Calculated properties

Task: estimate the harmonic transition-state theory on rev-vdW-DF2 result for the reaction C6H6* → CHCHCHCHCHCH* on Al-terminated γ-TiAl(110) (remark: this method missed its lab check on barriers).
Answer: log10 of the forward rate constant in s⁻¹ (200 °C) -1.2, log10 of the forward rate constant in s⁻¹ (300 °C) 0.8, log10 of the forward rate constant in s⁻¹ (400 °C) 2.3, log10 of the backward rate constant in s⁻¹ (300 °C) 4.5 and log10 of the reaction probability per collision from the gas (300 °C) -10.4